Simulation summary

Compound, Symmetry, Method, Electronic density of states near the Fermi level (within about 0.2 eV) [states/eV per atom], Spin polarization around the Fermi energy [%], Maximum atom-resolved spin moment [μB]
orthorhombic Co5IrMo2, Amm2, rev-vdW-DF2, 0.854, 2.14, 0.555